Computed values

Ge3N4 (space group I-43d)
functional: HSEsol
theoretical width of the largest electronic gap close to EF: 2.932 eV
theoretical energy gap between occupied and unoccupied states: 2.932 eV

Al2InP3 (space group P3m1), V_P^{0} defect (next to 3 Al and 1 In), 24-atom host supercell
functional: HSE06
theoretical width of the largest electronic gap close to EF: 0.399 eV
theoretical energy gap between occupied and unoccupied states: 0.000 eV